Calculated properties

At the r2SCAN level, Hf2CN (space group C2/m) (at 1.5 GPa) shows a lattice parameter a of 10.71 Å, a b-axis length of 3.230 Å, a lattice parameter c of 5.591 Å, a theoretical density of 13.36 g/cm³, a mean distance to the closest neighbouring atom of 2.267 Å and a minimum first-shell coordination distance d_min of C of 2.260 Å. At the r2SCAN level, In5GaTe8 (space group I-4) (+1.5% uniaxial strain along [001]) shows a lattice parameter a of 10.12 Å, a lattice parameter c of 9.143 Å, a theoretical density of 5.903 g/cm³, a mean distance to the closest neighbouring atom of 2.816 Å, a minimum first-shell coordination distance d_min of In of 2.838 Å and a distance from indium to the furthest atom in its first coordination sphere of 3.268 Å.